DFT results

clean 2×1-reconstructed Si(001) surface, band of the Si-H stretch of SiH bonded to three Si (one mode per cell) at the reacting site after the step SiHCl3(g) → SiCl3* + H* (at the two atoms of one dimer (bare Si and bare Si)), 2.4 nm² cell / rev-vdW-DF2 (remark: the product may have lower forms) / mean length of the stretching bonds 1.505 Å
cubic BN, F in an interstitial position, in the growth that favours it most, with chemical potentials relative to the elements of -3.47 eV for F / r2SCAN with HSE06 band edges (remark: a lower state may be missing; not checked against measurements) / formation energy with Fermi level at valence band top (charge +1) 9.33 eV / formation energy with Fermi level at valence band top (charge 0) 12.17 eV / formation energy with Fermi level at valence band top (charge -1) 16.01 eV / formation energy with Fermi level in mid gap 12.17 eV